| Crystal | Case | Theory | Remark | Result |
|---|---|---|---|---|
| the gas-phase dissociative electron attachment e⁻ + Si(SiMe3)F2 → SiF2 + SiMe3⁻ | - | PBE0-D3(BJ)//ωB97X-D3(BJ) | not checked against measurements | thermochemical threshold energy at 0 K 0.84 eV |
| amorphous In-Ga-Zn oxide (In:Ga:Zn = 2:1:3) | Zn atom (bonded to 4 O; 3.38 Å from the defect) at an O vacancy (charge +2; the missing O was bonded to 2 In, 1 Ga and 1 Zn; nearest metals In at 2.4 Å, In at 2.5 Å, Zn at 2.6 Å, Ga at 2.8 Å and Zn at 2.9 Å) | HSE06 on r2SCAN geometries | such values missed their lab check; a learned potential made the glass | quadrupole coupling C_Q of ⁶⁷Zn 21.7 MHz |
| aqueous oxidation of the Si-Si bond of SiH-Si at a corner of a ten-atom cage cut from silicon and capped with H, as on a (111) face (a cluster model of silicon) by peracetic acid | etchant conc. 1 M, single-step oxidation, 3 added explicit H₂O | PBE0-D3(BJ)/SMD//B3LYP-D4 | this method missed its lab check; the change with temperature is unreliable | log10 of the Eyring rate per bond in s⁻¹ (80 °C, 1 mol/L of etchant) -4.3 |
| thermal ALD of Ru on Ru(10-15) from Ru(cymene)(chd), then H2O | doses: 10 Pa for 2 s then 100 Pa for 10 s, with 5 s purges, chd: 1,3-cyclohexadiene, cymene: p-cymene | a mean-field microkinetic model on rev-vdW-DF2 (worse than guessing on published processes) | this model missed its lab check; every site acts as a step edge in the model; the precursor already loosens a ligand as it lands; the model has no sink for the precursor's carbon, so any that stays limits growth; rests on which adsorbates are assumed to crowd each other; the precursor may go on decomposing, so the real window may end far lower; the film may be impure; by-products leave only because the model's crowding weakens their binding; the window has gaps; near this end, may be a numerical spike; near this end, growth that counts as self-limited may still rise with the dose | lowest temperature of the ALD window (scanned from 50 to 400 °C) 250 °C |
| Si(100)-(2×1), with one H on each dimer atom | reaction Si-H* + Si2Cl6 → Si-Si(SiCl3)Cl2* + HCl, 1.18 nm² cell, gas at 10 Pa | transition-state theory on ωB97M-V//r2SCAN+rVV10 | r2SCAN+rVV10 missed its lab check on sticking probabilities; with estimated vibrations | log10 of the net rate per site in s⁻¹, ignoring competing reactions (150 °C) -18.2; log10 of the net rate per site in s⁻¹, ignoring competing reactions (250 °C) -14.9; log10 of the net rate per site in s⁻¹, ignoring competing reactions (350 °C) -12.6; log10 of the net rate per site in s⁻¹, ignoring competing reactions (450 °C) -10.9 |
| gaseous WF5(OH) | name: pentafluoro(hydroxo)tungsten | binary-encounter-Bethe (BEB) theory on Hartree-Fock orbitals with an ωB97M-V threshold | not checked against measurements; Hartree-Fock's electronic state may differ from DFT's | peak total electron-impact ionization cross section 9.32 Å²; electron energy at the peak of the ionization cross section 124 eV |
| rutile (TiO₂) | tungsten substituting for titanium (W_Ti) | r2SCAN | - | Bader charge of the W atom (defect charge +2) 3.20 e; Bader charge of the W atom (defect charge 0) 2.80 e |
| interstitial H in amorphous Ga2O3 | 180-atom sample no. 6 | DD-PBE0 | a learned potential made the glass; the activation energy is too high, to judge by measurements | long-range migration barrier from the deepest site (charge +1) 1.71 eV |